Calculated properties

- Y2Ga2Se (space group R-3m), Te substituting for Se, 1 in 7: DFT-PBEsol substitution energy 0.99 eV
- ordered BeSe<sub>0.25</sub>Te<sub>0.75</sub> (space group P-4m2, no. 115), P replacing Te (site 1 of 2), 1 of 24 replaced: DFT-PBEsol substitution energy 0.86 eV
- In<sub>2</sub>BiSe<sub>4</sub> (space group Imma, no. 74), Ge replacing In (6-fold site), 1 of 8 replaced: r2SCAN+rVV10+SOC (remark: doubtful: it includes the strain energy of another functional's geometry) substitution energy 0.80 eV
- HfOsP (space group P31m, no. 157), Se replacing P (next to 6 Hf and 3 Os), 1 of 9 replaced: DFT-HSE06 (remark: doubtful: it includes the strain energy of another functional's geometry) substitution energy 2.02 eV
- Pt<sub>3</sub>CuAl<sub>8</sub> (space group C2/m, no. 12), Pb replacing Pt (site 2 of 2), 1 of 9 replaced: DFT-r2SCAN (remark: doubtful: it includes the strain energy of another functional's geometry) substitution energy 3.51 eV
- Mg2Fe3P (space group R-3m), Ru substituting for Fe, 1 in 12: DFT-r2SCAN (remark: not the ground state) substitution energy -0.61 eV
- ScAg2Sb (space group P4/mmm), Nb substituting for Sc, 1 in 8: DFT-HSE06 substitution energy 2.31 eV
- VPdTe<sub>4</sub>, Cr replacing vanadium in a sheet, 1 of 6 replaced: DFT-r2SCAN (remark: doubtful) substitution energy 0.37 eV
- EuCuGa<sub>3</sub> (space group I4mm, no. 107), Pb replacing Ga (5-fold site), 1 of 15 replaced: DFT-r2SCAN (remark: not the ground state) substitution energy 0.77 eV
- CaMn<sub>2</sub>SnO<sub>6</sub> (space group R3, no. 146), Cd replacing Mn (site 2 of 2), 1 of 8 replaced: DFT (LDA) (remark: doubtful: it includes the strain energy of another functional's geometry) substitution energy 1.04 eV
- Ti2TlC (space group P63/mmc), N substituting for C, 1 in 8: SG4 substitution energy -1.91 eV
- ordered InSe<sub>0.125</sub>S<sub>0.875</sub> (space group Pm, no. 6), Cl replacing S (site 4 of 7), 1 of 14 replaced: DFT-r2SCAN substitution energy 0.51 eV
- MoTe<sub>2</sub> (molybdenum ditelluride), vanadium replacing Mo in a sheet, 1 of 12 replaced: DFT-PBEsol (remark: doubtful) substitution energy 0.16 eV
- PdIn (space group C2/m, no. 12), Hg replacing In (next to 5 In and 6 Pd), 1 of 15 replaced: DFT (LDA) (remark: doubtful: it includes the strain energy of another functional's geometry) substitution energy 0.28 eV
- Ag2Ga2Se3Te (space group C2), S substituting for Se (site 1 of 2), 1 in 12: DFT-HSE06 substitution energy -0.07 eV
- Zr<sub>5</sub>Te<sub>6</sub> (space group P-3m1, no. 164), Nb replacing Zr (site 1 of 4), 1 of 15 replaced: AM05 (remark: doubtful: it includes the strain energy of another functional's geometry) substitution energy 1.58 eV
- MgCN2 (space group R-3m), Sn substituting for Mg, 1 in 8: vdW-DF2 (remark: doubtful: it includes the strain energy of another functional's geometry) substitution energy 4.71 eV
- MgPd<sub>3</sub>In<sub>3</sub> (space group R-3m, no. 166), Ag replacing In, 1 of 12 replaced: r2SCAN+SOC (remark: doubtful: it includes the strain energy of another functional's geometry) substitution energy 0.48 eV
- Ba<sub>2</sub>NiOsO<sub>6</sub> (space group Fm-3m, no. 225), Y replacing Ba, 1 of 8 replaced: vdW-DF-cx (remark: doubtful: it includes the strain energy of another functional's geometry) substitution energy -0.49 eV
- As3CsZn4 (space group P4/mmm), Rb-on-Cs substitution (RbCs), 1 out of 4: r2SCAN+SOC (remark: doubtful: it includes the strain energy of another functional's geometry) substitution energy 0.13 eV
- Au<sub>2</sub>Zn<sub>2</sub>In (space group I4/mmm, no. 139), Sn replacing In, 1 of 5 replaced: WC (remark: doubtful: it includes the strain energy of another functional's geometry) substitution energy 0.03 eV
- Zr2TaSiC4 (space group P3m1), P substituting for Si, 1 in 4: DFT-PBEsol substitution energy 1.27 eV
- Ba<sub>2</sub>VS<sub>4</sub> (space group P2<sub>1</sub>/m, no. 11), Nb replacing vanadium, 1 of 4 replaced: DFT-r2SCAN substitution energy -0.16 eV
- Sc<sub>5</sub>Sn<sub>3</sub> (space group P6<sub>3</sub>/mcm, no. 193), Ge replacing Sn, 1 of 12 replaced: DFT (LDA) (remark: doubtful: it includes the strain energy of another functional's geometry) substitution energy -0.26 eV
- ordered Cd<sub>0.75</sub>Zn<sub>0.25</sub>Se<sub>0.5</sub>Te<sub>0.5</sub> (space group Pm, no. 6), Al replacing Cd (site 2 of 3), 1 of 12 replaced: DFT (LDA) (remark: doubtful: it includes the strain energy of another functional's geometry) substitution energy 0.54 eV
- Y3WO7 (space group C2221), Se substituting for O (site 2 of 5), 1 in 28: DFT-PBEsol substitution energy 5.40 eV
- Cd5Hg3Se2Te6 (space group Pmm2), Sb substituting for Te (site 2 of 4), 1 in 12: r2SCAN+D4 (remark: doubtful: it includes the strain energy of another functional's geometry) substitution energy 1.48 eV
- Ba<sub>2</sub>Ir<sub>3</sub>O<sub>9</sub> (space group I23, no. 197), N replacing O (site 1 of 2), 1 of 18 replaced: BLYP (remark: doubtful: it includes the strain energy of another functional's geometry) substitution energy 2.75 eV
- MgPt<sub>3</sub>O<sub>6</sub> (space group Cmmm, no. 65), Na replacing Mg, 1 of 6 replaced: PET-OMat-S+D3(BJ) (machine-learned potential) substitution energy 2.50 eV
- atokite (Pd<sub>3</sub>Sn), Sb replacing Pd, 1 of 24 replaced: DFT-PBEsol substitution energy 1.30 eV
- AgCd<sub>2</sub>AlTe<sub>4</sub> (space group I-42m, no. 121), Bi replacing Te, 1 of 16 replaced: PET-OMat-S (machine-learned potential) substitution energy 1.59 eV
- Heusler MnCo<sub>2</sub>Si (space group Fm-3m, no. 225), Ge replacing Co, 1 of 16 replaced: DFT-PBEsol substitution energy 2.56 eV